Ti2PdSi2 (P4/mbm)
functional: r2SCAN
states at the Fermi level: 0.49 per eV per atom

Ti3Zn4Al2 (C2/m, monoclinic)
functional: r2SCAN
states at the Fermi level: 0.54 per eV per atom

Sc4FeRu3 (I4/mmm)
functional: r2SCAN
states at the Fermi level: 0.49 per eV per atom

Y10RuAl3 (P6_3/mmc, hexagonal)
functional: r2SCAN
states at the Fermi level: 0.76 per eV per atom

LaPt2Zn4 (P4_2/mnm, tetragonal)
functional: r2SCAN
states at the Fermi level: 0.40 per eV per atom

MgIn3Bi (P-1, triclinic)
functional: r²SCAN+rVV10
states at the Fermi level: 0.39 per eV per atom

La2Zn2Ge (C2/m, monoclinic)
functional: r2SCAN
states at the Fermi level: 0.28 per eV per atom

Sr3In7Ga2 (Cmmm)
functional: r2SCAN
states at the Fermi level: 0.42 per eV per atom

Mn3Te4 (C2/m, monoclinic)
functional: r2SCAN
states at the Fermi level: 0.40 per eV per atom

Zr5Ge2As2 (Cmce, orthorhombic)
functional: r2SCAN
states at the Fermi level: 0.29 per eV per atom

Zr3TaZn8 (R3m, rhombohedral)
functional: r2SCAN
states at the Fermi level: 0.39 per eV per atom

Ta3Mo2 (I4/mmm, tetragonal)
functional: r2SCAN
states at the Fermi level: 0.87 per eV per atom

Ca4HfTa3N8 (R-3m, rhombohedral)
functional: r2SCAN
states at the Fermi level: 0.26 per eV per atom

La4Rh7Bi6 (Im-3m)
functional: r2SCAN
states at the Fermi level: 0.61 per eV per atom

La8Ni2C (C2/m, monoclinic)
functional: r2SCAN
states at the Fermi level: 0.99 per eV per atom

La3AgIn3Ge2 (P-62m, hexagonal)
functional: r2SCAN
states at the Fermi level: 0.56 per eV per atom

SrPtCuGe2 (I-4m2, tetragonal)
functional: r2SCAN
states at the Fermi level: 0.45 per eV per atom

Cu2TeBr (P4mm, tetragonal)
functional: r²SCAN+rVV10
states at the Fermi level: 0.28 per eV per atom

Ba2Pt5Si (I4mm, tetragonal)
functional: r2SCAN
states at the Fermi level: 0.33 per eV per atom

FeCuZn (Pbcm, orthorhombic)
functional: r2SCAN
states at the Fermi level: 0.42 per eV per atom

WPt9Ga2 (P4/mmm)
functional: r2SCAN
states at the Fermi level: 0.48 per eV per atom

Sr3Pd7B2 (R-3m, rhombohedral)
functional: r2SCAN
states at the Fermi level: 0.21 per eV per atom

TaNi12In3 (P4/mmm, tetragonal)
functional: r2SCAN
states at the Fermi level: 0.54 per eV per atom

Pt2Sn5 (R-3m, rhombohedral)
functional: r2SCAN
states at the Fermi level: 0.36 per eV per atom

CuAu2Te4 (C2/m, monoclinic)
functional: r2SCAN
states at the Fermi level: 0.46 per eV per atom

Y2CoPt3Si4 (P-4m2, tetragonal)
functional: r2SCAN
states at the Fermi level: 0.38 per eV per atom

Mg3RhAu2 (P4/mmm, tetragonal)
functional: r2SCAN
states at the Fermi level: 0.28 per eV per atom

TlBa5I4 (I4/m, tetragonal)
functional: r²SCAN+rVV10
states at the Fermi level: 0.33 per eV per atom

Nb2Co12P7 (P-6)
functional: r2SCAN
states at the Fermi level: 0.37 per eV per atom

EuPb2Bi (P4/mmm)
functional: r²SCAN+rVV10
states at the Fermi level: 0.63 per eV per atom

Ca2MgNi2 (C2/c, monoclinic)
functional: r2SCAN
states at the Fermi level: 0.45 per eV per atom

SrPd2Ge (P6_3/mmc, hexagonal)
functional: r2SCAN
states at the Fermi level: 0.49 per eV per atom